Computed values

a monoclinic In2 Te1(010) slab (space group C2/m) (10.9 Å thin film) was studied in optB88-vdW, where its workfunction equals 4.3 eV.
A (0001)-cut slab of Fe7 Ni2 (approx. thickness: 7 Å, orientation: {111} (parent cubic basis)) was studied in PBEsol, where its workfunction equals 4.1 eV.
Within r2SCAN, the (100) surface of La3Ir (space group Pnma) (11.0 Å film) is found to have a workfunction of 2.9 eV.
Within HISS, an orthorhombic Cu1 V3(010) slab (space group Cmmm) (5.8 Å thin film) is found to have a workfunction of 4.4 eV.
Within LDA, a (100)-cut slab of Cu1 Ga1 Ir1 Zn1 (approx. thickness 10 Å, Li instead of the outermost Cu) is found to have a workfunction of 4.1 eV.
Within SOGGA, the (100) surface of YRu2CP (space group Cmcm) (5.6 Å film) is found to have a workfunction of 4.0 eV.
an orthorhombic B2 La3 N4(100) slab (space group Immm) (3.6 Å thin film) was studied in N12, where its workfunction equals 2.3 eV.
a tetragonal Ca1 Cu1 Ru1 Si2(100) slab (space group I-4m2) (8.0 Å thin film) was studied in HSE06, where its workfunction equals 3.9 eV.
Within PBEsol, a monoclinic Hf1 Mo8 Nb2(001) slab (space group C2/m) (20.6 Å thin film) is found to have a workfunction of 3.8 eV.
a monoclinic Au1 Pd4 Sn1(010) slab (space group C2/m) (7.9 Å thin film) was studied in HSE06, where its workfunction equals 4.7 eV.
a tetragonal Fe5 Sc1 Ta4(110) slab (space group P4/mmm) (8.6 Å thin film) was studied in PBEsol, where its workfunction equals 4.4 eV.
Within PBEsol+SOC, a hexagonal Gd1 In1 Pt2(10-10) slab (space group P6<sub>3</sub>/mmc) (7.9 Å thin film) is found to have a workfunction of 3.9 eV.